DFT results

At the DFT-PBEsol level, In2GeSiO7 (space group Cm) (remark: doubtful) shows an a-axis lattice constant of 6.600 angstrom.

According to r²SCAN+rVV10, trigonal Al4In2N3Sb3 (space group P3m1) has an a-axis lattice constant of 3.236 angstrom, a unit cell dimension c of 24.67 angstrom, a crystallographic density D_x of 5.528 g/cm^3 and a mean nearest-neighbor separation of 2.277 angstrom.

According to DFT-PBE, trirutile MgO6Sb2 has an a-axis lattice constant of 4.727 angstrom, a unit cell dimension c of 9.380 angstrom, a crystallographic density D_x of 5.764 g/cm^3, a mean nearest-neighbor separation of 2.017 angstrom, a smallest first-neighbour distance of antimony of 2.007 angstrom and a maximum first-shell bond length around antimony of 2.023 angstrom. Experiment gives it a = 4.68, c = 9.21 Å (bystromite, natural mineral) and a density of 5.7 g/cm³ (bystromite, natural mineral).

According to PBE+D3(BJ), trigonal HfSeTe (space group P3m1) has an a-axis lattice constant of 3.784 angstrom, a unit cell dimension c of 19.14 angstrom, a crystallographic density D_x of 8.084 g/cm^3, a mean nearest-neighbor separation of 2.757 angstrom, a smallest first-neighbour distance of hafnium of 2.658 angstrom and a maximum first-shell bond length around hafnium of 2.877 angstrom.

According to DFT-PBE, ScRuZn2 (space group Fm-3m) has an a-axis lattice constant of 6.286 angstrom, a crystallographic density D_x of 7.402 g/cm^3 and a mean nearest-neighbor separation of 2.722 angstrom.

At the DFT-PBE level, orthorhombic HfO8Zr3 (space group Amm2) (at 5 GPa) shows an a-axis lattice constant of 3.590 angstrom, a lattice parameter b of 7.177 angstrom, a unit cell dimension c of 10.38 angstrom, a crystallographic density D_x of 7.203 g/cm^3, a mean nearest-neighbor separation of 2.073 angstrom and a smallest first-neighbour distance of oxygen of 2.064 angstrom.

According to DFT-PBE, Ba2FeNbO6 (space group P4/mmm) (spins alternating (001) planes) has an a-axis lattice constant of 4.029 angstrom, a unit cell dimension c of 8.434 angstrom, a crystallographic density D_x of 6.299 g/cm^3 and a mean nearest-neighbor separation of 2.158 angstrom.

According to DFT-PBE, SiGe5N8 (space group Pm) (+0.8% uniaxial strain along [010]) has an a-axis lattice constant of 8.020 angstrom, a lattice parameter b of 3.103 angstrom, a unit cell dimension c of 8.037 angstrom, a crystallographic density D_x of 4.819 g/cm^3, a mean nearest-neighbor separation of 1.823 angstrom and a smallest first-neighbour distance of nitrogen of 1.747 angstrom.

At the DFT-PBEsol level, In2GaAlN4 (space group Pm) (+2% uniaxial strain along [001]) shows an a-axis lattice constant of 5.451 angstrom, a lattice parameter b of 3.309 angstrom, a unit cell dimension c of 5.883 angstrom, a crystallographic density D_x of 5.982 g/cm^3, a mean nearest-neighbor separation of 1.970 angstrom and a smallest first-neighbour distance of gallium of 1.923 angstrom.

According to DFT-PBEsol, monoclinic Ca3MnO4 (space group C2/m) ((010)-plane biaxial strain: -0.5%) has an a-axis lattice constant of 10.87 angstrom, a lattice parameter b of 3.332 angstrom, a unit cell dimension c of 5.713 angstrom, a crystallographic density D_x of 3.894 g/cm^3, a mean nearest-neighbor separation of 2.302 angstrom and a smallest first-neighbour distance of oxygen of 2.283 angstrom.

According to DFT-PBEsol, trigonal AlBi2Ga (space group P3m1) ((0001)-plane biaxial strain: +3%) has an a-axis lattice constant of 4.604 angstrom, a unit cell dimension c of 7.252 angstrom, a crystallographic density D_x of 6.418 g/cm^3, a mean nearest-neighbor separation of 2.768 angstrom, a smallest first-neighbour distance of bismuth of 2.761 angstrom and a maximum first-shell bond length around bismuth of 2.795 angstrom.

According to DFT-PBEsol, rhombohedral BiLaO6Ti2 (space group R32) has an a-axis lattice constant of 5.649 angstrom, a unit cell dimension c of 13.02 angstrom, a crystallographic density D_x of 7.472 g/cm^3 and a mean nearest-neighbor separation of 2.080 angstrom.